First-principles data

| formula | space group | system | functional | electron-phonon coupling constant λ | electronic MFP λe (T = 300 K) [nm] |
|---|---|---|---|---|---|
| Ir2CuZn4 | Cmmm | cell parameters taken from Ir2AuZn4 | DFT-PBEsol | 0.185 | 21.00 |